| Compound | System | Theory | Remark | log10 kf (kf in s⁻¹, ZPE-corrected) at 125 °C | log10 kf (kf in s⁻¹, ZPE-corrected) at 400 °C | log10 of the backward rate constant in s⁻¹, including ZPE correction, at 125 °C | log10 of the backward rate constant in s⁻¹, including ZPE correction, at 400 °C |
|---|---|---|---|---|---|---|---|
| Si dangling bond bonded to two O atoms and one Si atom near the interface between SiO2 and Si(111) | 1.4 Å into the amorphous SiO2 from interface 1, total charge 0, reaction: Si-H + H′2 → Si-H′ + HH′ | HISS + transition-state theory with a kT/h prefactor | one path at one site in one model; the same calculation in HSE06 missed its lab check | -14.9 | -3.3 | -15.0 | -3.3 |
| a C dangling bond (backed by three Si, a C adatom over a second-layer C) near the interface of SiO2 on the polar faces of 4H-SiC (model 2) | 0.5 Å into the amorphous SiO2 from interface 1, the Si face, (0001), of 4H-SiC against SiO2, total charge 0, reaction: C• + H2 → C-H + H | HISS + transition-state theory with a kT/h prefactor | one path at one site in one model; the released atom ends up bonded, not free; the same calculation in HSE06 missed its lab check | 10.2 | 11.5 | -26.1 | -9.9 |